Simulation summary

Task: estimate the DFT (r2SCAN) result for the Pt-Hg-Zn compound Pt5HgZn4 (space group P4/m, tetragonal).
Answer: mass density 15.99 g/cm³, decomposition energy ΔEd (compound minus competing phases) 53 meV/atom, cohesive energy per atom 3.93 eV atom⁻¹ and total DOS at the Fermi energy 0.23 per eV per atom

Q: What does DFT (r2SCAN) give for LiCaCuSiS4 (space group Pc, monoclinic)?
A: The maximum thickness-mode coupling k_t² for longitudinal bulk acoustic waves is 7.5 %, the maximum longitudinal piezoelectric strain coefficient is 19.6 pC/N, the e33,max is 0.79 C m⁻², the largest thin-film transverse piezoelectric coefficient e31,f is 1.14 C m⁻², the maximum longitudinal piezoelectric voltage coefficient is 162.1 mV m/N and the highest thin-film figure of merit for energy harvesting (e31,f²/ε) is 12.5 GPa.